Computed values

Within revPBE, Ge₂CO₂ (I4̄m2, #119) is found to have a CBM effective mass of 0.28 m_e.
Within PW91, cubic perovskite RbZnF3 (Pm-3m) (+1.5% biaxial strain in the (111) plane) is found to have a CBM effective mass of 0.42 m_e.
Within optB88-vdW, W₂Mo₂S₃Te₅ (Pm, #6) (-0.75% axial strain in the [100] direction) is found to have a CBM effective mass of 0.74 m_e.
Sr₂ZrPbO₆ (P4/mmm, #123) was studied in GGA-PBE, where its CBM effective mass equals 0.30 m_e.
ferroelectric orthorhombic ZrO₂ was studied in WC (remark: doubtful), where its CBM effective mass equals 1.82 m_e.
WMoSe4 (P-6m2) (+1.2% biaxial strain in the (0001) plane) was studied in rev-vdW-DF2 (remark: doubtful), where its CBM effective mass equals 0.81 m_e.
Within GGA-PBEsol, Al₂PAs (Pmn2₁, #31) (remark: doubtful) is found to have a CBM effective mass of 0.31 m_e.
Within PBE+D3(BJ), SiZr₂GeO₈ (Pmm2, #25) (pressure: 1 GPa) is found to have a CBM effective mass of 0.35 m_e.
Within revPBE, a 2D sheet of HfSnSeS₃ (+1.6% in-plane uniaxial strain perpendicular to the shortest lattice vector, other dimensions fixed) is found to have a CBM effective mass of 0.36 m_e.
KLiTaNbO6 (C2) (on the lattice of LiAgTaNbO6) was studied in optB88-vdW (remark: doubtful), where its CBM effective mass equals 3.59 m_e.
Within r²SCAN, W₃MoO₁₂ (I4mm, #107) (pressure: 4 GPa) (remark: doubtful) is found to have a CBM effective mass of 0.26 m_e.
Zn₃SSe₂ (Cmc2₁, #36) (ε_biax = -4.5% in the (100) plane, all other strains zero) was studied in GGA-PBEsol, where its CBM effective mass equals 0.14 m_e.
Li₄AlTaO₆ (Amm2, #38) (under biaxial strain of +1.5% in the (100) plane) was studied in GGA-PBEsol, where its CBM effective mass equals 1.43 m_e.
Zn₅SSe₄ (I4̄m2, #119) was studied in GGA-PBEsol, where its CBM effective mass equals 0.11 m_e.
NaBiS₂ (I4₁/amd, #141) was studied in GGA-PBEsol, where its CBM effective mass equals 0.14 m_e.
SrSc₂HfO₆ (Imm2, #44) was studied in GGA-PBEsol, where its CBM effective mass equals 1.32 m_e.
When unstrained ZnO (hexagonal (C6v), P63mc) is measured, the electron mass is 0.28 m_e (single crystal). Within r²SCAN, ZnO (F-43m) (+5.4% shear strain between [001] and [110]) is found to have a CBM effective mass of 0.17 m_e.
Within GGA-PBE, Ti2Pt2GeSi (R3m) is found to have a CBM effective mass of 0.56 m_e.
Within GGA-PBE, GeTiO₄ (P6₃, #173) (in the GeSiO₄ lattice) (remark: doubtful) is found to have a CBM effective mass of 5.39 m_e.
GaAl₆N₇ (R3m, #160) (under biaxial strain of -0.5% in the (0001) plane) was studied in GGA-PBEsol, where its CBM effective mass equals 0.38 m_e.
Ga₅InN₆ (P3m1, #156) (under biaxial strain of -1% in the (0001) plane) was studied in GGA-PBE, where its CBM effective mass equals 0.12 m_e.
Within PBEsol+D3(BJ), KLiBi₂O₆ (R3, #146) is found to have a CBM effective mass of 0.69 m_e.
Within r²SCAN, CaCu₂O₄ (I4₁/a, #88) (under biaxial strain of -3% in the (001) plane) is found to have a CBM effective mass of 2.36 m_e.
A sheet of InGaSSe was studied in r²SCAN, where its CBM effective mass equals 0.23 m_e.